Simulation summary

When an ordered monolayer of the aminosilane C22H49NSi (O-H* + R-SiMe2(NMe2) → O-SiMe2R* + HNMe2, R = octadecyl) on hydroxylated rutile SnO2(110), with 4.7 terminal OH and 4.7 bridging OH per nm² is calculated with optB88-vdW on rev-vdW-DF2 geometries (remark: this kind of calculation missed its lab check; sensitive to the slab's thickness), the packing density with the lowest energy per molecule (out of 2.33 and 3.11) is 2.33 molecules/nm².
We ran DFT (r2SCAN) on thulium-doped ZrO2 in the polar Pca2_1 phase, Tm on 6.25% of cation sites with compensating V_O on 1.56% of O sites (at zero stress, single quasirandom Zr30Tm2O63 supercell without domain walls, tensor axes: 1 long axis, 3 along P (P = 0 in fluorite)) (remark: not checked against measurements) and found that its piezoelectric constant d33 is -1.6 pm/V, its piezoelectric constant d31 is -2.6 pm/V, its piezoelectric constant d32 is -3.1 pm/V, its piezoelectric constant d15 is -3.1 pm/V, its piezoelectric constant d24 is 8.9 pm/V and its piezoelectric constant d33,f of a clamped film (along c) is -3.39 pm/V.
When oxygen vacancy near the a-ZrO2/a-SiO2 interface (distance to interface 2 = 4.1 Å, in a-SiO2, Si coordination number 2) is calculated with HISS (remark: one site in one model; a metastable level in HSE06; not converged with the cell's size; the same calculation in HSE06 missed its lab check), the transition level above valence band of amorphous ZrO2 (+2/+1) is 3.65 eV.
We ran HSE06 on r²SCAN geometries on an O atom (bonded to 2 In and 2 Zn; 3.32 Å from the defect) at an O vacancy (charge +2; the missing O was bonded to 1 In and 3 Zn; nearest metals Zn at 2.3 Å, In at 2.4 Å, Zn at 2.8 Å, Zn at 2.9 Å and Zn at 3.0 Å) in a-InZnO (In:Zn = 1:2) (remark: such values missed their lab check; a learned potential made the glass) and found that its quadrupole coupling C_Q of ¹⁷O is 1.67 MHz.
When polar orthorhombic (Pca21) HfO2 with La on 6.25% of the cation sites and H on 3.12% of the anion sites (cell relaxed to zero stress, single Hf30La2O62H2 SQS, all units switched together through Pbcm, oxygen penetrating the cation planes) is calculated with r²SCAN+rVV10, the volume per cation site (at the transition state) is 33.08 Å³ and the computed band gap (at the transition state) is 4.73 eV.
When gaseous Ga(NCO)3 (name: tris(isocyanato)gallium) is calculated with binary-encounter-Bethe (BEB) theory on Hartree-Fock orbitals with an ωB97M-V threshold (remark: this method missed its lab check), the peak total electron-impact ionization cross section is 13.8 Å².
We ran harmonic transition-state theory on rev-vdW-DF2 on the reaction Al(CH3CH(CH2)CH3)2(iPr-amd)* → Al(CH3CH(CH2)CH3)2* + iPr-amd* on Al-terminated NiAl(100) (iPr-amd: N,N'-diisopropylacetamidinate) (remark: this method missed its lab check on barriers) and found that its log10 of the forward rate constant in s⁻¹ (200 °C) is 11.5, its log10 of the forward rate constant in s⁻¹ (300 °C) is 11.9, its log10 of the forward rate constant in s⁻¹ (400 °C) is 12.1, its log10 of the backward rate constant in s⁻¹ (300 °C, per site at unit coverages) is 0.7 and its log10 of the reaction probability per collision from the gas (300 °C) is 0.0.
When an ordered monolayer of the thiol C8H18S (R-SH → RS* + ½ H2, R = octyl) on bare TiC(100) (3.57 molecules per nm², 1 per cell) is calculated with BEEF-vdW on rev-vdW-DF2 geometries (remark: this kind of calculation missed its lab check; such changes were mostly too negative), the change in work function on coating is -1.69 eV.
When an O atom (bonded to 1 In, 1 Ga and 1 Zn; 3.28 Å from the defect) at an O vacancy (charge +2; the missing O was bonded to 1 In and 2 Ga; nearest metals Ga at 2.6 Å, In at 2.6 Å, Ga at 2.8 Å, Ga at 3.0 Å and Ga at 3.2 Å) in non-crystalline In–Ga–Zn oxide with [In]:[Ga]:[Zn] = 1:4:1 is calculated with DFT (r2SCAN) (remark: such values missed their lab check; a learned potential made the glass), the quadrupole coupling C_Q of ¹⁷O is 5.73 MHz and the field-gradient asymmetry η is 0.46.
When Ga_Sb in zinc-blende GaSb (lowest-energy configuration for each charge state) is calculated with DFT (r2SCAN) (remark: not checked against measurements), the transition level above valence band (-1/-2) is 0.10 eV, the pressure coefficient of the transition level's height above the valence band (-1/-2) is 4 meV/GPa and the pressure coefficient of the transition level's depth below the conduction band (-1/-2) is 137 meV/GPa.
When the Zr_Al–N_i center in w-AlN (lowest-energy configuration for each charge state) is calculated with DD-r²SCAN (remark: not checked against measurements), the lowest principal value of the elastic dipole (positive if it expands the crystal) (charge 0) is 12.5 eV, the middle principal value of the elastic dipole (positive if it expands the crystal) (charge 0) is 30.4 eV and the highest principal value of the elastic dipole (positive if it expands the crystal) (charge 0) is 31.5 eV.
We ran r²SCAN+rVV10 on a surface O atom (bonded to 3 Zn, and to Mg of the adsorbate; 1.4 Å below the adsorbate-free surface's top heavy atom) beside the adsorbed product of the step O-H* + MgCp2 → O-Mg(C5H5)* + CpH on hydroxylated ZnO(10-10) surface of wurtzite with 3.0 terminal OH, 3.0 bridging OH and 3.0 H2O molecules per nm² (adsorbed at an areal density of 0.75/nm²) (remark: the product may have lower forms) and found that its shortest bond length O-Zn is 1.96 Å, its longest bond length O-Zn is 1.98 Å and its bond length O-Mg (to the adsorbate) is 2.09 Å.
When Si2H6* → SiH3SiH2* + H* on I-precovered, Si-terminated TaSi2(10-12) (6.5 I/nm²) (slab area 1.53 × 10⁻¹⁴ cm² per cell) is calculated with harmonic transition-state theory on RPBE//rev-vdW-DF2 (remark: the surface itself rearranges; the layer rearranges into a higher form than its reference, and a lower one may exist; the search may have missed a lower arrangement of the layer; any barrier to entering the layer is left out), the log10 of the reaction probability per collision from the gas (300 °C, if the layer doesn't block it) is -23.2.
We ran r²SCAN+rVV10 on a freestanding (010)-oriented monoclinic Hf0.5Zr0.5O2 (P21/c) thin film with a thickness of 5 cation layers (Hf and Zr alternating from plane to plane, clean and uncapped) (remark: not checked against measurements) and found that its effective coordination number in cation layer 1 (counted from the surface, mean of both faces) is 5.25, its effective coordination number in cation layer 2 (counted from the surface, mean of both faces) is 6.5 and its effective coordination number in cation layer 3 (counted from the surface, mean of both faces) is 6.6.
We ran HISS on an In vacancy close to the interface between Al2O3 and the In-terminated InP(001) surface (3.5 Å deep in InP, measured from interface 1 (upper cation-terminated (001) face of InP against Al2O3), 4 P neighbours) (remark: one site in one model; the defect moves or rebonds away from this site; includes a wider rearrangement of the stack; the same calculation in HSE06 missed its lab check) and found that its effective correlation energy U (charge 0) is 0.28 eV and its effective correlation energy U (charge -1) is 0.12 eV.
We ran r²SCAN+rVV10 on a surface Hf atom (bonded to 6 O, and to N of the adsorbate; 1.7 Å below the adsorbate-free surface's top heavy atom) beside intact adsorbed NH on hydroxylated monoclinic HfO2(-111), with 2.3 terminal OH and 2.3 bridging OH per nm² (coverage 0.76 per nm²) and found that its shortest bond length Hf-O is 2.00 Å, its longest bond length Hf-O is 2.36 Å and its bond length Hf-N (to the adsorbate) is 2.16 Å.
We ran hybrid DFT (HSE06) on Co_Ge in diamond-cubic Ge (at the measured lattice, charge 0, spin 1/2, about C3v symmetry, nucleus: Co with 4 Ge at 2.35 to 2.38 Å, part of the defect and with the most spin) (remark: not checked against measurements; may be spin-contaminated) and found that its quadrupole coupling eQVzz/h of ⁵⁹Co is -30.7 MHz and its field-gradient asymmetry η is 0.00.
When an O atom (bonded to 2 In, 1 Ga and 1 Zn at 1.89 to 2.28 Å) in amorphous In-Ga-Zn oxide (In:Ga:Zn = 3:1:1) (defect-free, quenched sample 7) is calculated with r²SCAN with semicore states (remark: such values missed their lab check; a learned potential made the glass), the quadrupole coupling C_Q of ¹⁷O is 2.27 MHz.
When K_Ge in Ge4Se3S (P-1) (ordered alloy, Wyckoff position 2i with 1 S and 2 Se neighbors at an average distance of 2.53 Å) is calculated with hybrid DFT (HSE06) (remark: not checked against measurements), the highest stable charge is 0.00 e and the lowest stable charge is -1 e.
We ran HSE06-D3(BJ)//r²SCAN+rVV10 on the reaction O-AlMeCl* + OH → O-AlMe(OH)* + Cl (ligand's substitution by a radical; following O-H* + AlMe2Cl → O-AlMeCl* + CH4; the grafted Al is bonded to one O and one OH of the surface) on α-cristobalite SiO2(101) with 4.9 single silanols per nm² (1.63 nm² cell) (remark: not checked against measurements) and found that its reaction energy (from the separated reactants to the separated products) is -0.48 eV, its reaction energy (from the separated reactants to the adsorbed products, before desorption) is -0.90 eV and its desorption energy of the gaseous product is 0.42 eV.
We ran RPBE on P at the Cu(111)/C-terminated 3C-SiC(-1-1-1) coincidence interface (interfacial solute density of one atom per 0.72 nm², 13:9 surface cells in coincidence at 13.9°, SiC side strained by -1.4% and -1.4%) (remark: the same calculation in r2SCAN missed its lab check; an idealized interface, with no sites tried inside the SiC; includes a transfer of charge that parted faces wouldn't have) and found that its Rice-Wang change in the work of separation per solute atom (negative if embrittling) (solute on the SiC fracture surface) is -0.86 eV.
We ran rev-vdW-DF2 on the bond-breaking step (CH3)2NNH2* → CH3N(CH2)NH2* + hydrogen adatom on molybdenum (110) with a preadsorbed PF3 density of 3.6 nm⁻² (slab area 1.12 × 10⁻¹⁴ cm² per cell) and found that its C-H distance in the transition state (breaking bond) is 1.47 Å, its magnitude of the transition state's imaginary frequency (rigid slab) is 1077 cm-1, its net Bader charge on the adsorbate in the transition state is -0.14 e and its zero-point correction to the forward barrier is -0.16 eV.
When the transition state of the gas-phase protolysis SiH(N(CH3)2)3 + HI → SiI(N(CH3)2)3 + H2 (along the singlet reaction coordinate) is calculated with ωB97X-D3(BJ), the magnitude of the imaginary frequency is 493 cm-1, the Si-H distance (additional bond between the two reactants) is 1.85 Å, the Si-H Mayer bond order (additional bond between the two reactants) is 0.16 and the total Hirshfeld charge on the first reactant's atoms is 0.34 e.
We ran BEEF-vdW on rev-vdW-DF2 geometries on an ordered monolayer of the thiol C10H5F17S (R-SH → RS* + H*, R = 1H,1H,2H,2H-perfluorodecyl, H* on a surface anion) on bare tetragonal SrTiO3(001), TiO2-ended (1.65 molecules per nm², 1 per cell) (remark: not checked against measurements) and found that its reaction energy per molecule (from the uncoated surface and the gas, negative if favourable) is -1.87 eV.
When an O atom (neighbours In at 2.10 Å (which has 4 O), In at 2.11 Å (5 O), In at 2.11 Å (5 O); 2.68 Å from the defect) at an O vacancy holding one H (charge -1; as H on metal; the missing O was bonded to 4 In; nearest metals In at 1.8 Å, In at 2.1 Å, In at 2.5 Å, In at 2.5 Å and Ga at 3.4 Å) in amorphous In-Ga-Zn oxide (In:Ga:Zn = 4:1:1) is calculated with LAK ΔSCF on r²SCAN geometries (remark: not checked against measurements; a learned potential made the glass; it may ionize in a larger cell; metals trap two of the electrons, and in HSE06 such forms are almost never as stable as charge +1; without the cell's charged background, about 0.2 eV higher per unit of positive charge), the core-level O 1s binding-energy shift (relative to its element's mean in the defect-free film) is -0.39 eV.
When the Be_Si–Sc_Si center in 4H-SiC (4H polytype, charge 0, spin 1/2, on the quasi-cubic site of Si and the quasi-cubic site of Si, about C1 symmetry, nucleus: Sc with 5 C at 2.12 to 2.91 Å, part of the defect, 3.79 Å from the atom with the most spin) is calculated with hybrid DFT (HSE06) (remark: transition-metal guests' couplings missed their lab check), the isotropic ⁴⁵Sc hyperfine coupling a is 17.8 MHz and the axial ⁴⁵Sc hyperfine coupling b (A∥ = a + 2b) is 10.7 MHz.
We ran r²SCAN ΔSCF on r²SCAN+rVV10 geometries on a C atom (bonded to O and Co; one of 6 alike) of intact adsorbed dicobalt hexacarbonyl tert-butylacetylene on hydroxylated (-111) face of monoclinic-phase ZrO2 bearing 4.5 bridging OH groups per square nanometer (adsorbed at an areal density of 0.75/nm²) (remark: not checked against measurements; at best metastable, as a reacted form is lower; less sure, as electrons probably drifted into a level that the hole pulls down) and found that its core-level C 1s binding-energy shift (relative to C bonded to O and Co in gaseous CCTBA, a mean over 6 such atoms) is -0.74 eV and its final-state (screening) part of the C 1s shift (relative to C bonded to O and Co in gaseous CCTBA, a mean over 6 such atoms) is -1.02 eV.
We ran rev-vdW-DF2 on an ordered monolayer of the thiol C8H18S (R-SH → RS* + ½ H2, R = octyl) on adsorbate-free Ni(111) surface (4.81 × 10¹⁴ molecules/cm², 1 per cell) (remark: this kind of calculation missed its lab check) and found that its monolayer thickness (from the uncoated surface's top atom to the molecules', not counting H) is 10.2 Å.
We ran PBEsol on r²SCAN geometries on Be_Al in Ti2AlC (P63/mmc) (remark: not checked against measurements) and found that its solution energy (against bulk Be and bulk Al) is 1.63 eV.
When an O vacancy (charge +2; 1.1 Å into the amorphous Al2O3 from the interface at the Ga face (0001) of GaN; nearest its centre are Al at 2.3 Å, Ga at 2.4 Å and O at 2.6 Å) in a stack of Al2O3/GaN(0001) interface is calculated with PBEsol on HSE06 geometries (remark: atoms' shifts narrowly missed their lab check; one small model of the interface; the glass has partly ordered; includes a wider rearrangement of the stack), the initial-state O 1s binding-energy shift caused by the defect (one atom 3.0 Å from the defect's centre) is 0.50 eV, the initial-state N 1s binding-energy shift caused by the defect (one atom 3.0 Å from the defect's centre) is 0.98 eV, the initial-state N 1s binding-energy shift caused by the defect (one atom 3.1 Å from the defect's centre) is 0.83 eV, the initial-state O 1s binding-energy shift caused by the defect (one atom 3.2 Å from the defect's centre) is -0.46 eV, the initial-state Ga 2p binding-energy shift caused by the defect (one atom 3.4 Å from the defect's centre) is 0.50 eV and the initial-state Al 2p binding-energy shift caused by the defect (one atom 3.5 Å from the defect's centre, the 3rd highest in value of 3 sorts there) is -0.37 eV.
When the gas-phase electron-impact dissociative ionization HfF4(PH3) + e⁻ → F⁺ + HfF3(PH3) + 2e⁻ is calculated with CCSD(T)//ωB97X-D3(BJ) (remark: not checked against measurements), the thermochemical threshold energy at 0 K is 24.37 eV.
We ran r²SCAN+rVV10//rev-vdW-DF2 on CH3CH2I on Ir(111) in the presence of preadsorbed EtCp (1.9 ligands/nm²) (slab area 1.61 × 10⁻¹⁴ cm² per cell) (remark: the same calculation in rev-vdW-DF2 missed its lab check on clean surfaces; the clean surface's cell may differ in width) and found that its change in adsorption energy from the clean surface (positive if weaker) is 0.34 eV.